- PtRhSr₆ (P3̄1c), Al-for-Pt substitution, 1 in 4: HLE17 D(E) averaged from about 0.4 eV below to about 0.4 eV above EF 0.716 states/eV per atom
- In₂SeTe (R3̄m), neutral Se-on-In antisite, 28-atom cell: DFT (PBEsol) D(E) averaged from about 0.4 eV below to about 0.4 eV above EF 0.436 states/eV per atom
- Mg₂Pt₉Zr (P4/mmm), neutral Mg-on-Pt antisite (site 1 of 4), 24-atom cell: DFT-LDA D(E) averaged from about 0.4 eV below to about 0.4 eV above EF 0.610 states/eV per atom
- MgSc₅ (P6̄m2), Lu-for-Sc substitution (site 1 of 3), 1 in 20: r2SCAN meta-GGA D(E) averaged from about 0.4 eV below to about 0.4 eV above EF 1.578 states/eV per atom
- Ta₂W₅ (C2/m): AM05 D(E) averaged from about 0.4 eV below to about 0.4 eV above EF 0.432 states/eV per atom
- Ag₂CuS₄Ti (I4̄2m), Cr-for-Ti substitution, 1 in 4: HSE06 hybrid DFT D(E) averaged from about 0.4 eV below to about 0.4 eV above EF 0.349 states/eV per atom
- Ti10Ge3Si3 (Amm2), neutral Ti vacancy (next to 2 Ge, 3 Si and 10 Ti), 32-atom cell: r2SCAN meta-GGA D(E) averaged from about 0.4 eV below to about 0.4 eV above EF 0.656 states/eV per atom
- Cu₄Pd (C2/m): HSE06 hybrid DFT D(E) averaged from about 0.4 eV below to about 0.4 eV above EF 0.234 states/eV per atom